{"formula": "monoclinic AlGa4In(110) surface", "sg": "C2/m", "case": "film 11.8 angstroms in thickness", "xc": "BEEF-vdW", "calculated band gap [eV]": 0.00}
{"formula": "tetragonal Al2NiRu2Ti", "sg": "P4mm", "case": "Ti-site Mo (MoTi), 1-in-4 replacement", "xc": "vdW-DF-cx", "DOS near E_F (about ±0.4 eV) [states/eV per atom]": 0.561}
{"formula": "triclinic ordered Hf0.25Ti0.75Se2", "sg": "P1", "xc": "SevenNet-l3i5+D3(BJ) (machine-learned potential)", "volume [Å3/atom]": 20.4}
{"formula": "monoclinic AgCo4Ir3", "sg": "P2/m", "xc": "GGA-PBEsol", "unit-cell edge length a [Å]": 4.515, "lattice constant b [Å]": 5.295, "cell length c [Å]": 4.519}
{"formula": "RhAsTe", "case": "thin (001)-oriented layer, thickness ≈ 12 Å, Sb substituted for the outermost As", "xc": "HSE06", "E_vac − E_CBM [eV]": 4.49}
{"formula": "Bi2TiO5", "sg": "Cmc21", "case": "S substituting for O (1-fold site), 1 in 20", "xc": "HSE06", "unit-cell edge length a [Å]": 16.43, "lattice constant b [Å]": 5.688, "cell length c [Å]": 5.689, "mean shortest interatomic distance from the doping site [Å]": 2.246, "relative variation of the volume per atom [%]": 3.576}
{"formula": "tetragonal AgAuZr2", "sg": "P4mm", "xc": "HSE06", "remark": "doubtful: it includes the strain energy of another functional's geometry", "heat of formation [eV atom⁻¹]": -0.36}
{"formula": "tetragonal Ag3MnS4", "sg": "I-42m", "xc": "GGA-PBEsol", "lowest Γ-point phonon frequency excluding acoustic modes (imaginary reported as negative) [1/cm]": 27.86}
{"formula": "tetragonal Zr8La", "sg": "I4/mmm", "xc": "PET-OMAD-S (machine-learned potential)", "C44 [GPa]": 33.28, "Hill-averaged Poisson ratio": 0.420, "polycrystalline longitudinal sound velocity [km s⁻¹]": 3.619, "transverse sound velocity v_t of the polycrystalline aggregate [km s⁻¹]": 1.344, "Debye temperature derived from elastic moduli [K]": 159.1}
{"formula": "tetragonal Rh3WMg2", "sg": "P4/mmm", "case": "Mg-site Sn (SnMg), 1-in-8 replacement", "xc": "optB88-vdW", "remark": "doubtful: it includes the strain energy of another functional's geometry", "energy of substitution [eV]": 0.09}
{"formula": "Cs2OsO2F4", "sg": "C2/m", "case": "(010) surface, 9.5 Å film", "xc": "HSE06", "calculated smallest direct gap [eV]": 2.690}
{"formula": "monoclinic MnCaGe2O7", "sg": "C2", "case": "neutral Ar in an interstitial position (Ar_i), simulation box of 33 atoms", "xc": "r²SCAN", "net magnetic moment of the simulation cell (spin only) [Bohr magnetons]": 9, "largest single-site spin moment (m_max) [Bohr magnetons]": 2.642}
{"formula": "monoclinic ordered AlP0.6As0.4(010) surface", "sg": "Cm", "case": "film 7.8 angstroms in thickness", "xc": "HSE06", "calculated band gap [eV]": 1.96}
{"formula": "BaCF", "sg": "C2/m", "case": "P substituting for C, 1 in 8", "xc": "r²SCAN", "calculated max. energy gap near E_F [eV]": 1.961, "calculated energy gap between occupied and unoccupied states [eV]": 0.103}
{"formula": "monoclinic Ag6AuCu3", "sg": "C2", "xc": "r²SCAN", "remark": "doubtful: the k-mesh, or the interpolation on it, may be too coarse", "DOS near E_F (about ±0.4 eV) [states/eV per atom]": 0.260}
{"formula": "NbMo2Se2Te4", "sg": "P3m1", "case": "I substituting for Te (site 3 of 4), 1 in 16", "xc": "r²SCAN", "remark": "doubtful: it includes the strain energy of another functional's geometry", "energy of substitution [eV]": 0.58}
{"formula": "tetragonal Nb2TaAs", "sg": "I-4", "xc": "PET-OMAD-S (machine-learned potential)", "G_H [GPa]": 63.48, "Young's modulus (Voigt–Reuss–Hill average) [GPa]": 170.6, "C11 [GPa]": 247.2, "C12 [GPa]": 157.8, "C13 [GPa]": 135.9, "C33 [GPa]": 283.4}
{"formula": "monoclinic Ga4Au2Sc3(001) surface", "sg": "C2/m", "case": "film 21.9 angstroms in thickness", "xc": "GGA-PBEsol", "γ_surf [J/m²]": 1.20}
{"formula": "monoclinic Al6Ni3Co2Ru", "sg": "P2/m", "xc": "HSE06", "DOS near E_F (about ±0.4 eV) [states/eV per atom]": 0.269, "DOS spin polarization near E_F [%]": 7.22, "largest single-site spin moment (m_max) [Bohr magnetons]": 1.211}
{"formula": "trigonal Ce2N2Se(10-11) surface", "sg": "P-3m1", "case": "film 9.1 angstroms in thickness", "xc": "HSE06", "mean NN distance [Å]": 2.310, "height difference between the highest and lowest nuclei in the film [Å]": 7.818, "closest atom–atom distance [Å]": 2.026}
{"formula": "hexagonal Co2Mn2SiGe(11-20) surface", "sg": "P-6m2", "case": "film 6.0 angstroms in thickness", "xc": "r²SCAN", "remark": "doubtful", "workfunction [eV]": 4.73}
{"formula": "Y6Cu4AgAu", "sg": "I4/mmm", "xc": "GGA-PBEsol", "heat of formation [eV atom⁻¹]": -0.35}
{"formula": "Cr3Si", "sg": "Pm-3n", "case": "Na substituting for Si, 1 in 8", "xc": "HISS", "DOS near E_F (about ±0.4 eV) [states/eV per atom]": 0.496}
{"formula": "Zn2AlTe4", "sg": "P-42m", "case": "Mn substituting for Zn, 1 in 8", "xc": "r2SCAN+rVV10", "energy of substitution [eV]": -0.23}